First-principles data

Formula; System; Theory; Remark; Ta 4f7/2 binding energy (referenced to the Fermi level, calibrated to one measured line) [eV]
clean c-TaN(100) with a distorted structure; "surface Ta atom (bonded to 5 N, and to F of the adsorbate; 0.5 Å below the adsorbate-free surface's top heavy atom; one of 2 alike) beside reacted CF4 (split into CF2 (on Ta) and 2 × F (on Ta)), areal coverage of 0.65 per square nanometer"; RPBE ΔSCF on r2SCAN+rVV10 geometries; "its lab check passed, but had no case like this; the thin slab distorts; the surface is metastable, as it has a lower form; the slab is probably too thin, so it may be 0.4 eV off; its calibration, in a metal, may not carry over; other products may be lower"; 24.17